4H-carborundum, under 10 GPa pressure
functional: HSE06@PBE
calculated direct gap Eg,dir: 4.448 eV
lab value: SiC (3C, F-43m) at ambient pressure: smallest direct gap 6.0 eV (298 K)

B2 MnNi (Pm-3m), on the lattice of MnZn
functional: PET-OMat-S (machine-learned potential)
isotropic shear modulus μ (Hill approximation): 45.25 GPa
modulus of elasticity (Hill average): 119.5 GPa
elastic modulus C11: 139.0 GPa
elastic modulus C12: 96.43 GPa
elastic modulus C44: 74.56 GPa
Poisson's ratio (Voigt–Reuss–Hill average): 0.320

zinc germanium dinitride (R3m, rhombohedral), sheared by +1.5% between the [11-20] and [1-100] axes
functional: DFT-PBE
average nearest-neighbor distance: 1.889 Å
minimum first-shell coordination distance d_min of Zn: 1.984 Å
distance from zinc to the furthest atom in its first coordination sphere: 2.120 Å

FeCl2 (P42/mnm)
functional: DFT-PBEsol
remark: not the ground state
density of states within about 0.2 eV of the Fermi energy: 1.218 states/eV per atom
spin polarization near the Fermi level: -100 %
maximum site-projected spin moment: 3.431 Bohr magnetons
lab value: FeCl2 (hexagonal, R-3m): ordered moment 4.4 μB (for Fe, neutron diffraction)

niobium tungsten molybdenum selenide (NbWMo2Se8) (Imm2, orthorhombic), under biaxial strain of +0.75% in the (010) plane
functional: PBE+D3(BJ)
remark: doubtful
density of states within about 0.4 eV of the Fermi energy: 0.258 states/eV per atom

tantalum niobium carbide (TaNbC) (P3m1, trigonal), under biaxial strain of -1.5% in the (0001) plane
functional: DFT-PBE
density of states within about 0.2 eV of the Fermi energy: 0.278 states/eV per atom

iron tantalum sulfide (FeTaS4) (P-6m2, hexagonal), under biaxial strain of +3% in the (0001) plane
functional: rev-vdW-DF2
net magnetic moment μ: 0.25 μB/atom

CdZnS2 (P-4m2), +1% uniaxial strain along [110]
functional: DFT (LDA)
effective mass of electrons: 0.14 m₀